DFT results

## (001)-oriented polar orthorhombic ZrO2 (space group Pca2_1) between short-circuited (110)-oriented molybdenum electrodes, 8 cation planes thick, bcc Mo strained to fit the film, abrupt single-domain model, polarization counted from cubic fluorite, with 1/2 N added for each outermost cation at its top interface, polarized toward the top interface, at the interface that the polarization points toward
r2SCAN+rVV10 results
remark: not checked against measurements; the film reconstructed here
areal number density of film N to electrode Mo contacts: 11.3 per nm²
closest N(film)···Mo(electrode) contact: 2.02 Å
mean contact distance between the film's nitrogen and the electrode's molybdenum atoms: 2.11 Å
areal number density of film O to electrode Mo contacts: 13.8 per nm²
closest O(film)···Mo(electrode) contact: 2.13 Å
mean contact distance between the film's oxygen and the electrode's molybdenum atoms: 2.25 Å

## a shorted capacitor of wurtzite Al0.67Sc0.33N (0001) between Mo(110) electrodes, 8 cation planes thick, ordered alloy with zigzag chains of the rarer cation, bcc Mo strained to fit the film, abrupt single-domain model, with 1/3 N removed for each outermost cation at its top interface, polarized toward the top interface, at the interface that the polarization points away from
r2SCAN+rVV10 results
remark: not checked against measurements
areal number density of film N to electrode Mo contacts: 19.3 per nm²
closest N(film)···Mo(electrode) contact: 2.07 Å
mean contact distance between the film's nitrogen and the electrode's molybdenum atoms: 2.33 Å
areal number density of film Al to electrode Mo contacts: 13.3 per nm²
closest Al(film)···Mo(electrode) contact: 2.66 Å
mean contact distance between the film's aluminum and the electrode's molybdenum atoms: 2.92 Å